formula; symmetry; system; method; remark; result
RuFe2Pd; P4/mmm; -; MACE-MPA-0 (machine-learned potential); "not the ground state; without LO-TO splitting"; highest Γ-point phonon frequency 210 cm^-1
AlC2Ta; P3m1, trigonal; -; PET-OMat-S (machine-learned potential); without LO-TO splitting; highest Γ-point phonon frequency 763 cm^-1
NiSi2Zr; Pmn21, orthorhombic; -3% uniaxial strain parallel to [001]; DFT (PBE); -; calculated bandgap 0.00 eV
ordered W0.5Mo0.5Se2; -; sheet, both in-plane lattice constants changed by -1.6%; GFN1-xTB (tight binding); -; average electron effective mass 0.74 m_e
TiVO4; -; sheet, -1.5% uniaxial strain in its plane, at right angles to a shortest lattice vector; DFT (PBEsol); -; "lattice parameter a 2.922 angstrom; b 4.999 angstrom; mean distance to the closest neighbouring atom 1.929 angstrom; height difference Δz between the highest and lowest atoms 1.957 angstrom; smallest first-neighbour distance of titanium 1.951 angstrom; longest Ti–neighbour distance in the first coordination sphere 1.953 angstrom"
LiO6Sr3Ta; R-3c, rhombohedral; -; r2SCAN+D3(BJ); -; formation energy per atom -3.13 eV/atom
AlGaO3; R-3, rhombohedral; -1.2% uniaxial strain parallel to [0001]; DFT (PBE); -; average electron effective mass 0.31 m_e
Li2MgO8P2Pb; P-3, trigonal; +1.6% uniaxial strain parallel to [11-20]; DFT (PBE); -; cell volume per atom 11.3 A^3/atom